Simulation summary

Within PBEsol + Boltzmann transport, CsCl-type RhAl(110) with 8.0 F atoms per nm², deposited at random and annealed (mean of 2 samples, 100 Å² surface cell) (remark: the same calculation in r2SCAN missed its lab check on pure metals; a wider cell would probably scatter more) is found to have a diffuse scattering fraction 1 - p (0 for specular scattering) of 0.376, a thickness-normalized surface resistivity contribution, Δρ·t per surface, thick film, current-direction average of 10.40 μΩ cm nm, a resistivity size-effect coefficient per surface, Δρ × t, thick-film limit, transport along [001] of 12.94 μΩ cm nm and a resistivity size-effect coefficient per surface, Δρ × t, thick-film limit, transport along [11̄0] of 7.86 μΩ cm nm.

Within PBE0-D3(BJ)//ωB97X-D3(BJ), the gas-phase dissociation Ni(CO)2(PMe3) → Ni(CO)2 + PMe3 (remark: not checked against measurements) is found to have a bond dissociation energy at 0 K of 1.61 eV.

nitrogen atom replacing sulfur in a free-standing 2H-MoS₂ monolayer was studied in r2SCAN+rVV10 + spin-orbit coupling (remark: such values missed their lab check), where its E(0/1+) - E_VBM equals -0.13 eV, its E_CBM - E(0/1+) equals 1.86 eV, its ε(+1/0) − E_vac equals -6.26 eV, its E(1-/0) - E_VBM equals 0.89 eV, its E_CBM - E(1-/0) equals 0.84 eV and its ε(0/-1) − E_vac equals -5.23 eV.

Within ωB97M-V//ωB97X-D3(BJ), the gas-phase DEA reaction TiF₄(PH₃) + e⁻ → TiF₃(PH₃)⁻ + F (remark: not checked against measurements) is found to have a thermochemical threshold at 0 K of 4.64 eV.